## the gas-phase abstraction MoO2Cl2 + H → MoO2Cl + HCl
ωB97X-D3(BJ) results
first product's Hirshfeld charge on molybdenum: 0.86 e
r(H–Cl) for the bond formed in the second product: 1.28 Å
Mayer bond order of the new H-Cl bond in the second product: 0.99

## abstraction MoO2F2(g) + CH3(g) → MoO2F(g) + CH3F(g)
ωB97X-D3(BJ) results
first product's Hirshfeld charge on molybdenum: 0.95 e
r(C–F) for the bond formed in the second product: 1.39 Å
Mayer bond order of the new C-F bond in the second product: 0.86
partial atomic charge of carbon in the second product (Hirshfeld method): -0.01 e

## MoOF4 + CO → MoF4 + CO2 (O transfer, gas phase)
ωB97X-D3(BJ) results
first product's Hirshfeld charge on molybdenum: 1.01 e
r(C–O) for the bond formed in the second product: 1.16 Å
Mayer bond order of the new C-O bond in the second product: 2.11
partial atomic charge of carbon in the second product (Hirshfeld method): 0.35 e

## gas-phase reaction MoO2Br2 + Si(OSiH3)3 → MoOBr2 + Si(O)(OSiH3)3, second reactant: a molecular model of an E′ centre, which is a threefold Si with an unpaired electron; surface modeled: silica
ωB97X-D3(BJ) results
first product's Hirshfeld charge on molybdenum: 0.67 e
r(Si–O) for the bond formed in the second product: 1.67 Å
Mayer bond order of the new Si-O bond in the second product: 1.19
partial atomic charge (Hirshfeld) of the reaction-center Si in product 2: 0.61 e

## abstraction MoF6(g) + SiCl3(g) → MoF5(g) + SiCl3F(g)
ωB97X-D3(BJ) results
first product's Hirshfeld charge on molybdenum: 1.08 e
r(Si–F) for the bond formed in the second product: 1.58 Å
Mayer bond order of the new Si-F bond in the second product: 1.18
partial atomic charge of silicon in the second product (Hirshfeld method): 0.42 e

## H + MoF6 → HF + MoF5 (abstraction, gas phase)
ωB97X-D3(BJ) results
first product's Hirshfeld charge on molybdenum: 1.08 e
r(H–F) for the bond formed in the second product: 0.93 Å
Mayer bond order of the new H-F bond in the second product: 0.97

## abstraction MoO2Br2(g) + CH3(g) → MoO2Br(g) + CH3Br(g)
ωB97X-D3(BJ) results
first product's Hirshfeld charge on molybdenum: 0.83 e
r(C–Br) for the bond formed in the second product: 1.93 Å
Mayer bond order of the new C-Br bond in the second product: 1.00
partial atomic charge of carbon in the second product (Hirshfeld method): -0.10 e

## gas-phase abstraction Mo(PhEt)2 + OH → Mo(cyclo[C(CHCH3)CHCHCHCHCH])(PhEt) + H2O, PhEt: ethylbenzene
ωB97X-D3(BJ) results
first product's Hirshfeld charge on molybdenum: 0.27 e
r(O–H) for the bond formed in the second product: 0.96 Å
Mayer bond order of the new O-H bond in the second product: 1.00
partial atomic charge of oxygen in the second product (Hirshfeld method): -0.33 e

## abstraction MoOCl3(g) + CH3(g) → MoOCl2(g) + CH3Cl(g)
ωB97X-D3(BJ) results
first product's Hirshfeld charge on molybdenum: 0.73 e
r(C–Cl) for the bond formed in the second product: 1.77 Å
Mayer bond order of the new C-Cl bond in the second product: 0.97
partial atomic charge of carbon in the second product (Hirshfeld method): -0.08 e

## abstraction MoO2Br2(g) + SiH3(g) → MoO2Br(g) + SiH3Br(g)
ωB97X-D3(BJ) results
first product's Hirshfeld charge on molybdenum: 0.83 e
r(Si–Br) for the bond formed in the second product: 2.21 Å
Mayer bond order of the new Si-Br bond in the second product: 1.13
partial atomic charge of silicon in the second product (Hirshfeld method): 0.31 e